Crystal & Space group & System & Theory & Remark & Result \\
\hline
reaction CN* → C* + N* on N/Ti-terminated TiN(100) & - & - & optB88-vdW//rev-vdW-DF2 & the same calculation in rev-vdW-DF2 missed its lab check; a much lower path may exist & E_TS − E_IS, with the adsorbed reactant as initial state 3.56 eV \\
underdense amorphous InGaZnO4 of density 4.75 g/cm³ & - & O atom (neighbours Ga at 1.82 Å (which has 4 O), Zn at 1.92 Å (4 O), In at 2.14 Å (6 O); 3.97 Å from the defect) at interstitial H (charge -1; as H on metal; nearest metals Zn at 1.7 Å, In at 1.8 Å, Zn at 2.9 Å, In at 3.2 Å and Ga at 3.3 Å) & LAK on r2SCAN geometries & such values missed their lab check; a learned potential made the glass; usually not the lowest form at this charge & ¹⁷O QCC (C_Q) 4.92 MHz; η_Q 0.27 \\
HfZrO4 & Pc & C on O's site next to F on O's site, an ordered alloy, in its lowest form at each charge & hybrid DFT (HSE06) & the supercell may bias an open shell's anisotropy; not checked against measurements & ΔE_f (q = -2, E_F = E_VBM) at a hydrostatic volume change ΔV/V_0 = -1.5% 212 meV; ΔE_f (q = -2, E_F = E_VBM) at a hydrostatic volume change ΔV/V_0 = +1.5% -193 meV; E_form(ε_biax = -2%) − E_form(ε_biax = 0), (001) plane, q = -2, E_F = E_V 243 meV; E_form(ε_biax = +2%) − E_form(ε_biax = 0), (001) plane, q = -2, E_F = E_V -212 meV; change in defect formation energy at -1% strain under uniaxial stress along [100], charge state -2, Fermi level at the VBM -28 meV; change in defect formation energy at +1% strain under uniaxial stress along [100], charge state -2, Fermi level at the VBM 30 meV \\
Nb2N & P-31m & Ru migration by the vacancy mechanism, on Nb's site, paired with a vacancy of Nb & optB86b-vdW on r2SCAN geometries & not checked against measurements; a structure wasn't relaxed in its final electronic state; activation energies built on it missed their lab check & migration barrier within the (001) plane 2.99 eV; E_m (3D), upper bound 3.59 eV; energy of the highest solute–vacancy exchange transition state above the lowest-energy solute–vacancy pair 2.99 eV \\
gas-phase reaction PCl2(NiPr2) → PCl2 + NiPr2 & - & - & CCSD(T)//PBE0-D3(BJ) & not checked against measurements & bond-breaking enthalpy at 298 K 301.4 kJ/mol \\
non-crystalline In-Ga oxide of metal composition In:Ga = 1:1 & - & O atom (neighbours Ga at 1.87 Å (which has 3 O), Ga at 1.94 Å (4 O), In at 2.04 Å (4 O); 2.58 Å from the defect) at an O vacancy (charge +1; the missing O was bonded to 1 In and 2 Ga; nearest metals Ga at 1.8 Å, Ga at 1.9 Å, In at 2.3 Å, In at 3.5 Å and Ga at 3.6 Å) & DFT (r2SCAN) & a learned potential made the glass; this form is never the stable one in HSE06 & s-projected atomic spin population (PAW sphere) 0.006 electrons; n_p↑ − n_p↓ within the atomic PAW sphere 0.058 electrons \\
IrF2(NH2)⁺ → IrF2⁺ + NH2 (gas phase) & - & - & ωB97M-V//ωB97X-D3(BJ) & not checked against measurements & dissociation energy (T = 0 K) 4.12 eV \\
gas-phase dissociative electron attachment e⁻ + Si(iBu)Cl2 → Si(iBu)Cl⁻ + Cl & - & - & ωB97M-V//ωB97X-D3(BJ) & not checked against measurements & thermochemical threshold E_th(0 K) 2.47 eV \\